Calculated properties

[r²SCAN] Hf3Ti5N10 (C2/m): bulk modulus K = 257 GPa
[HSE06+D3] chalcopyrite MgSb₂Sn: theoretical Eg = 1.25 eV